DFT results

Bi3SbSe3Te3 (space group Pm) was studied in PBE+D3(BJ), where its enthalpy of formation equals -0.3 eV atom⁻¹.
C<sub>3</sub>NbTaTi (space group Imm2, orthorhombic) was studied in MACE-MPA-0 (machine-learned potential) (remark: without LO-TO splitting), where its highest-frequency Γ mode without LO–TO splitting equals 660 cm^-1.
V<sub>Ga</sub><sup>0</sup> in GaP (simulation box of 32 atoms) was studied in DFT-PBEsol (remark: doubtful: the moment doesn't fit the electron count, so bands are partly filled on this k-mesh), where its net spin magnetization integrated over the cell equals 1.889 μB and its highest spin magnetic moment among all atomic sites equals 0.150 μB.
Experimentally, Sb2Se3 (Pnma) has an electron affinity of 4.15 eV. A sheet of rhombohedral Sb2Se3 (space group R-3m) (1 layer) was studied in rev-vdW-DF2, where its EA equals 5.0 eV.